DFT results

- Ba(AsF6)2 (space group P1): HSE06 hybrid DFT calculated band gap energy Eg of the free-standing monolayer 8.25 eV